Task: estimate the DFT-LDA result for NaLi3S2 in Pn-3m.
Answer: enthalpy of mixing ΔH_mix from the Fm-3m end members Li2S and Na2S 63.51 meV atom⁻¹